Computed values

We ran RPBE on a single Co adatom on a 1-ML pseudomorphic W overlayer on Ta(110) (remark: not checked against measurements; the added element's arrangement is assumed) and found that its hopping barrier along the easiest diffusion direction is 0.547 eV.